Simulation summary

crystal & case & functional & remark & result \\
\hline
hydrolytic cleavage of the indium–antimony bond of the InSb model compound InCl2(H2O)-SbH2 by H3O⁺ in aqueous acid & 3 additional explicit water molecules, 1 M etchant, hydrolysis & ωB97M-V/SMD//B3LYP-D4 & this method missed its lab check; the change with temperature is unreliable; the metal has fewer neighbors than in many solids, so may react far more easily than its film; the metal may hold too few waters; ωB97M-V's barriers on metals are below measured ones & log10 of the Eyring rate per bond in s⁻¹ (80 °C, 1 mol/L of etchant) -4.0; log10 of the Eyring rate per bond in s⁻¹ (160 °C, 1 mol/L of etchant) -2.7 \\
hydroxylated alpha-Al2O3 (0001) carrying 15.3 × 10¹⁴ bridging OH/cm² & band of the antisymmetric Hf-O stretch of O bonded to two Al and Hf (mixed with the skeletal bend at Al bonded to six O; the higher in wavenumber of 2 such; one mode per cell) at the reacting site after the step O-H* + (O)2HfCl2* → (O)3HfCl* + HCl (earlier: HfCl4 binds at O-H and loses Cl as HCl, then the grafted group loses Cl as HCl to another O-H), lateral cell size 1.4 nm² & rev-vdW-DF2 & not checked against measurements; the product may have lower forms; less sure, as it couples to atoms that were held & infrared intensity (per cell, field normal to the surface) 6.0 km/mol \\